Calculated properties

Calculations on LiNaBrCl (space group R3m) with HSE yield a calculated smallest valence-to-conduction band separation at the same k-point of 5.85 eV.